copper metagermanate [No. 14] by r²SCAN => mean phonon frequency (Cu) 208 cm-1, mean phonon frequency (Ge) 284 cm-1, mean phonon frequency (O) 488 cm-1